crystal & symmetry & system & functional & remark & result & lab value \\
\hline
CrPdAg$_{2}$ & P4/mmm, no. 123 & - & DFT-r2SCAN & - & elastic stiffness c13 98.54 GPa; elastic stiffness c33 156.4 GPa; elastic stiffness c44 62.62 GPa; max. atomic spin moment m$_{s}$ 3.970 μB; ν$_{H}$ 0.336; longitudinal acoustic velocity (polycrystalline average) 4.287 km s⁻¹ & - \\
güggenite (MgCu$_{2}$O$_{3}$) & - & point defect F$_{O}$ (5-fold site), 16.7% F doping & DFT-r2SCAN & - & mean density of states in a window of roughly ±0.4 eV centred on E$_{F}$ 0.440 states/eV per atom & - \\
(110)-oriented cupric molybdate surface & Cmcm, no. 63 & 14.4 Å thick & DFT-r2SCAN & - & average nearest-neighbor distance 1.786 Å; film thickness (nucleus to nucleus) 12.82 Å; shortest interatomic contact 1.711 Å & - \\
(11-20)-oriented Y$_{3}$GeTe$_{2}$ surface & P-3m1, no. 164 & 8.5 Å thick & DFT-HSE06 & - & calculated band gap E$_{g}$ 0.0 eV & - \\
TiSnSSe$_{3}$ & Pm, no. 6 & sheet, 2-layer stack & r2SCAN+D3(BJ) & - & workfunction 6.0 eV & - \\
TaW$_{6}$Mo & P4/mmm, no. 123 & point defect Zr$_{Ta}$, on 1 of 4 sublattice sites & DFT-PBEsol & - & mean density of states in a window of roughly ±0.4 eV centred on E$_{F}$ 0.422 states/eV per atom & - \\
SrAgCu2 & R3m & (11-20) surface, 6.4 Å film & PET-MAD-S 1.6 (machine-learned potential) & - & surface energy σ 0.9 J m-2 & - \\
lanthanum aluminium oxide & I4/mcm, no. 140 & - & PBEsol+D3(BJ)-ATM & - & calculated width of the largest electronic gap close to E$_{F}$ 3.497 eV; calculated energy gap between occupied and unoccupied states 3.497 eV & LaAlO3 (amorphous): band gap 5.6 eV \\
Ga2SiSe & I-42d & (110) surface, 6.0 Å film & r2SCAN+rVV10 & - & electron affinity 4.8 eV & - \\
Ga$_{8}$TeSe$_{3}$S$_{4}$ & Pm, no. 6 & point defect Ga$_{Se}^{0}$ (site 2 of 3), 32-site supercell, all Δμ = 0 relative to the elemental phases & rVV10 & - & defect formation enthalpy ΔH$_{f}$ 2.6 eV & - \\
Ba2Nb5O9 & P4/mmm & Sc substituting for Ba, 1 in 4 & MS-PBEl & - & mean density of states in a window of roughly ±0.4 eV centred on E$_{F}$ 0.205 states/eV per atom & - \\
trigonal AlInGa2O6 (aluminum indium gallium oxide) & P3_1, trigonal & - & DFT (LDA) & doubtful: it includes the strain energy of another functional's geometry & mixing energy relative to InGaO$_{3}$ and AlGaO$_{3}$ in the P61 structure 21.68 meV per atom & - \\